Calculated properties

crystal & system & functional & remark & net s spin on the atom (in its PAW sphere) [electrons] & net p spin on the atom (in its PAW sphere) [electrons] & net d spin on the atom (in its PAW sphere) [electrons] \\
\hline
amorphous InGaZnO4 of low density (5.53 g/cm³) & Zn atom (neighbours O at 1.97, 2.00, 2.02, 2.08 and 2.27 Å; nearest metal Ga at 2.77 Å; 2.77 Å from the defect) at interstitial H (charge 0; as H on metal; nearest metals Zn at 1.8 Å, Zn at 1.8 Å, Zn at 2.8 Å, Ga at 3.1 Å and Ga at 3.1 Å) & HSE06 on r²SCAN geometries & a learned potential made the glass; the structure isn't a minimum in HSE06; this form is never the stable one in HSE06 & -0.002 & -0.002 & 0.001 \\